First-principles data

We ran r2SCAN on PbTaS2 in P63/mmc and found that its formation energy per atom is -1.01 eV/atom.